Computed values

r2SCAN+rVV10 gives a freestanding (100)-oriented ZrO2 thin film 6 cation layers thick, cut from the ferroelectric orthorhombic Pca2_1 phase (polar axis c, with 4 H2O taken up on each face per 26 Å² cell) (remark: the same calculation in HSE06 missed its lab check; some molecules are loosely bound and turn easily; sensitive to the arrangement of H; the k-mesh can miss a band edge) an ionisation energy (from the bulk band edge, face with the higher vacuum level) of 7.27 eV and an ionisation energy (from the bulk band edge, face with the lower vacuum level) of 5.71 eV.

r2SCAN+rVV10 predicts that a vacuum-separated Hf0.5Zr0.5O2 (-101) slab containing 5 cation layers and constructed from the monoclinic structure (space group P21/c) (Hf and Zr in alternate planes, bare) (remark: not checked against measurements; the k-mesh can miss a band edge) has an ionisation energy (face with the higher vacuum level) of 6.86 eV, an ionisation energy (face with the lower vacuum level) of 6.81 eV, an electron affinity (face with the higher vacuum level) of 2.60 eV, an electron affinity (face with the lower vacuum level) of 2.55 eV and a calculated band gap (counting any surface states) of 4.3 eV.

one-shot HSE06 on r2SCAN+rVV10 orbitals and geometries gives an isolated HfO2(111) slab of 5 cation planes built from the cubic P-43m phase (with 2 H2O taken up on each face per 44 Å² cell) (remark: not checked against measurements; the film left that phase as it relaxed, and what it became depends on the search; sensitive to the arrangement of H; the k-mesh can miss a band edge) an ionisation energy (face with the higher vacuum level) of 7.72 eV, an ionisation energy (face with the lower vacuum level) of 6.56 eV, an electron affinity (face with the higher vacuum level) of 2.60 eV, an electron affinity (face with the lower vacuum level) of 1.44 eV and a calculated band gap (counting any surface states) of 5.1 eV.